Simulation summary

Formula & Space group & Functional & Volume [Å3/atom] \\
\hline
tetragonal Ti4Re3Pd & P4/mmm, no. 123 & r²SCAN & 15.1 \\